| crystal | space group | case | theory | remark | result |
|---|---|---|---|---|---|
| H₂O₂* → 2 OH* on acac-precovered Mo(110) (2.3 acac/nm²) | - | 1.75 nm² cell, acac: acetylacetonate | r2SCAN+rVV10//rev-vdW-DF2 | the same calculation in rev-vdW-DF2 missed its lab check on clean surfaces' barriers; the layer has a lower arrangement that the search missed; no saddle, as the path falls straight to the products; a reactant or product has no intact minimum | energy of the proposed path's top relative to the gas-phase reactant -1.18 eV |
| monoclinic HfO₂ | - | niobium–sulfur defect pair (Nb_Hf–S_O), lowest formation energy configuration for each q | r²SCAN | the supercell may bias an open shell's anisotropy; not checked against measurements | lowest principal value of the elastic dipole (positive if it expands the crystal) (charge 0) -3.3 eV; middle principal value of the elastic dipole (positive if it expands the crystal) (charge 0) 5.0 eV; highest principal value of the elastic dipole (positive if it expands the crystal) (charge 0) 19.4 eV |
| Lu(Hf) substitutional point defect at the 180° domain wall with (010) wall plane in FE orthorhombic Pca2_1 Hf₀.₅Zr₀.₅O₂ | - | Pbca-like wall with tetragonal mode reversed and polar layers in registry, layered cation order along c, q = -1, defect at (0, 0, 0) in the nonpolar parent cell, one defect per 53 Å² of wall, wall motion with O passing through the cation plane | HSE06 on r2SCAN+rVV10 geometries | not checked against measurements | barrier for the same area of wall without the defect 0.849 eV |
| ordered Hf₀.₅Zr₀.₅O₂ | Pc | aluminum–nitrogen defect pair (Al_Hf–N_O), polar orthorhombic phase, Hf and Zr in alternate (001) planes, charge +1, spin 1/2, on the O site with 2 Hf and 1 Zr at a mean 2.11 Å, about C1 symmetry, nucleus: Zr with 6 O at 2.03 to 2.22 Å and 1 N at 2.36 Å, 2.36 Å from the atom with the most spin | DD-PBE0 on HSE06 geometries | - | quadrupole coupling eQVzz/h of ⁹¹Zr -30.5 MHz; net spin on the atom (in its Voronoi cell) -0.009 electrons |
| substitutional In on an Hf site near the amorphous HfO₂/amorphous InGaZnO₄ interface | - | 6-coordinated site (all O) in amorphous HfO₂, 1.5 Å away from interface 1 | TASK | one site in one model; shallow levels aren't counted; includes a wider rearrangement of the stack | stable charge with the Fermi level at the VBM of amorphous InGaZnO4 1 e; stable charge with the Fermi level at the CBM of amorphous InGaZnO4 -1 e |
| cubic BN (F-43m) with Mg on 1.56% of the B sites (1.3×10²¹ cm⁻³) | - | periodic array of neutral dopants, at the undoped r2SCAN lattice, no spin-orbit coupling | r²SCAN | not checked against measurements | calculated band gap of the undoped host 4.991 eV |
| silicon (100) surface in the 2×1 reconstruction with one chlorine atom bonded to each dimer atom | - | C atom (in C4H11O3P; bonded to 2 H and 2 C; C-C 1.53 Å) of reacted BuPO3H2 (bonded to the surface, from which Cl came loose), at a coverage of 0.42/nm² | r2SCAN ΔSCF on r2SCAN+rVV10 geometries | not checked against measurements; other products may be lower | core-level C 1s binding-energy shift (relative to C bonded to 2 H and 2 C in gaseous BuPO3H2, 1.52 and 1.53 Å from its heavy neighbours) -0.10 eV; initial-state part of the C 1s shift (relative to C bonded to 2 H and 2 C in gaseous BuPO3H2, 1.52 and 1.53 Å from its heavy neighbours) 1.04 eV; final-state (screening) part of the C 1s shift (relative to C bonded to 2 H and 2 C in gaseous BuPO3H2, 1.52 and 1.53 Å from its heavy neighbours) -1.14 eV |
| Si-O bond breaking by HF(aq) in SiO₂ modeled as a Si(OH)₃-OSi(OH)₂F cluster | - | microsolvated by 3 extra waters, 1 mol/L etchant, associative route | ωB97M-V/SMD//B3LYP-D4 | this method missed its lab check | gas-phase electronic part of the Gibbs energy barrier at 25 °C 15.6 kJ/mol; continuum solvation part of the Gibbs energy barrier at 25 °C -41.4 kJ/mol; zero-point part of the Gibbs energy barrier at 25 °C 13.7 kJ/mol; thermal enthalpy part of the Gibbs energy barrier at 25 °C -5.1 kJ/mol; entropic (-TΔS) part of the Gibbs energy barrier at 25 °C 63.8 kJ/mol |
| gaseous CrO2(NEtMe)2 | - | name: bis(ethylmethylamido)dioxochromium | G0W0@ωB97X-D3(BJ)//ωB97X-D3(BJ) | not checked against measurements | binding energy of occupied level 1 (counted from the highest, with levels of like energy grouped) 8.1 eV; binding energy of occupied level 2 (counted from the highest, with levels of like energy grouped) 9.7 eV; binding energy of occupied level 3 (counted from the highest, with levels of like energy grouped) 10.6 eV; binding energy of occupied level 4 (counted from the highest, with levels of like energy grouped) 11.2 eV; binding energy of occupied level 5 (counted from the highest, with levels of like energy grouped) 11.9 eV; binding energy of occupied level 6 (counted from the highest, with levels of like energy grouped) 12.3 eV |
| CuInP₂S₆-type AgAlP₂Se₆ monolayer | - | upward-pointing dipole, relaxed from a polar starting structure | HSE06 on r2SCAN+rVV10 geometries | not checked against measurements; it has no polar well | calculated band gap 2.46 eV |
| InP | F-43m | O on P's site at the In core of the perfect 60° dislocation, Burgers vector 1/2⟨110⟩, line along ⟨110⟩, glide plane (111), core structure: glide set, with a 5/7 ring and a single period, one defect per 16.7 Å of line | r²SCAN | - | distance from O to its nearest atom (at the core, charge +1) 2.28 Å; Löwdin charge of O (at the core, charge +1) -0.72 e; distance of its best site from the core's centre (charge +1) 3.6 Å; excess Voronoi volume of its best site in the clean core (charge +1) -4.7 % |
| GaEt3 adsorbed on fluorinated rutile TiO2(110), with 5.2 terminal F and 5.2 bridging F per nm² | - | coverage 0.87 per nm², reacted: split into GaC4H10 (on F) and C2H5 (on F), 1 Ga-C bond opened | r2SCAN+rVV10 | a self-trapped state could be lower; the gap nearly closes, so it's sensitive to the cell and method; the surface is metastable, as it has a lower form | nonlocal dispersion term of the adsorption energy -0.54 eV |